DFT results

The Mo_Pd defect in pyrite-type palladium diselenide (site fraction 1/8) was studied in r²SCAN, where its density of states within about 0.4 eV of the Fermi level equals 0.563 states/eV per atom. Within GGA-PBEsol, Mg6InBi5(010) [P-1, #2] (13.1 Å thick film) is found to have a work function of 4.12 eV. Within r²SCAN, the Si_As defect (site 3 of 4) in In2AlPAs2 [P3m1, #156] (site fraction 1/16) is found to have a lattice constant a of 4.155 Å, a lattice constant c of 20.55 Å, a mean distance from the doped site to its 4 nearest neighbours of 2.522 Å and a change in volume per atom of -0.107 %. Within GGA-PBEsol, Sr4Ag6AlGaSn8 [I-42m] (remark: doubtful: the cell and its end members may not have kept one structure) is found to have an energy of mixing from Sr2Ag3AlSn4 and Sr2Ag3GaSn4 in the P-4m2 structure of 0.259 meV/atom. Within vdW-DF3-opt2, the neutral v_Y defect (5-fold site) in YC (yttrium monocarbide) [C2/m, #12] (cell size N_atoms = 24) is found to have a density of states within about 0.4 eV of the Fermi level of 0.543 states/eV per atom. The Br_I defect in a sheet of AcPtI (dopant: Br, 5.56%) was studied in HSE12 (remark: doubtful: the step to a band edge, which was taken from another method's bands, may not hold here), where its theoretical widest gap near the Fermi level equals 1.126 eV and its theoretical gap between filled and empty levels equals 1.126 eV. Within MACE-MPA-0 (machine-learned potential), BeCd2HgTe4 [I-42m, #121] is found to have a shear modulus (Hill average) of 15.01 GPa, a Young's modulus (Hill average) of 39.89 GPa, an elastic constant C11 of 50.47 GPa, an elastic constant C12 of 31.91 GPa, an elastic constant C13 of 33.34 GPa and an elastic constant C33 of 51.01 GPa. Within r²SCAN, the Fe_Si defect in ZnSiO3 (zinc metasilicate) [Ibam, #72] (site fraction 1/8) is found to have a substitution energy of 6.04 eV. Ag2CdGeTeS3 [P1, #1] was studied in PET-OMat-S (machine-learned potential), where its transverse speed of sound in a polycrystal equals 1.715 km/s and its elastic Debye temperature equals 194.3 K. Within r²SCAN, the neutral v_O defect (next to 4 La) in La6TaO12 [R-3, #148] (38-atom supercell, elemental reference states) is found to have a defect formation energy of -0.39 eV. The Na_Sr defect in LiSrBi [Pnma, #62] (site fraction 1/8) was studied in r²SCAN, where its lattice constant a equals 8.106 Å, its lattice constant b equals 4.927 Å, its lattice constant c equals 8.621 Å, its mean distance from the doped site to its 16 nearest neighbours equals 3.688 Å and its change in volume per atom equals -1.204 %. AlMg2SbO6 [R3] was studied in SevenNet-l3i5+D3(BJ) (machine-learned potential), where its elastic constant C44 equals 104.8 GPa, its highest zone-centre vibration of the computed cell equals 729.5 cm⁻¹, its Poisson's ratio (Hill average) equals 0.259, its longitudinal speed of sound in a polycrystal equals 8.172 km/s, its transverse speed of sound in a polycrystal equals 4.658 km/s and its elastic Debye temperature equals 712.8 K.